First-principles data

monoclinic Mg₃ZnS₃Te (space group #6) by PET-MAD-S 1.6 (machine-learned potential) -> incompressibility 55 GPa
cubic TiVMoCo (space group #216) by MACE-MPA-0 (machine-learned potential) -> incompressibility 194 GPa
rhombohedral BaMgAuAg (space group #160) by PBEsol -> incompressibility 42 GPa
Au2Cu2Sn (space group P4/mbm) by PET-OMat-S (machine-learned potential) -> incompressibility 108 GPa
cubic VRu₃ (space group #221) by PBEsol -> incompressibility 306 GPa
MgSc4PdCu2 (space group R-3m) by PBEsol -> incompressibility 86 GPa
Rh2As2TeSe (space group P21) by PBEsol -> incompressibility 143 GPa
gamma-germanium(IV) nitride (space group #227) by PET-MAD-S 1.6 (machine-learned potential) -> incompressibility 234 GPa; vs experiment: bulk modulus = 295 GPa (γ, spinel, equation of state)
Zr3NbAl2C2 (space group P3m1) by PET-OMAD-S (machine-learned potential) -> incompressibility 123 GPa
tetragonal BeCdSnSiP₄ (space group #82) by r2SCAN -> incompressibility 80 GPa
tetragonal Cd₂SnSiP₄ (space group #82) by SevenNet-l3i5 (machine-learned potential) -> incompressibility 57 GPa
Co4Ga3Al (space group P4/mmm) by PBEsol -> incompressibility 200 GPa
MgAlInSnO6 (space group R3) by MACE-MPA-0 (machine-learned potential) -> incompressibility 169 GPa
monoclinic MoInO₄ (space group #14) by PBEsol -> incompressibility 159 GPa
monoclinic Cd₅Hg₇S₁₂ (space group #6) by Stillinger-Weber (force field) -> incompressibility 65 GPa
Ir3ZnGa2 (space group P4/mmm) by PBEsol -> incompressibility 244 GPa
monoclinic CoNi₂Sn₄ (space group #12) by SevenNet-0 (machine-learned potential) -> incompressibility 107 GPa
tetragonal VNi₂Ga (space group #139) by PET-OMat-S (machine-learned potential) (remark: doubtful: it relaxed to a cell whose proportions differ from the given one's by over 8%) -> incompressibility 180 GPa
CrRh2 (space group P-62m) by MACE-MPA-0 (machine-learned potential) -> incompressibility 246 GPa
CsRbO2Cl (space group Cm) by MACE-MPA-0 (machine-learned potential) -> incompressibility 15 GPa
tetragonal Rb₂NiCl₅ (space group #107) by PBEsol -> incompressibility 14 GPa
rhombohedral CoNi₂Zn (space group #166) by PBEsol -> incompressibility 198 GPa
trigonal SrPbTe₂ (space group #162) by r2SCAN -> incompressibility 38 GPa
tetragonal TiNbAu (space group #129) by PBEsol -> incompressibility 167 GPa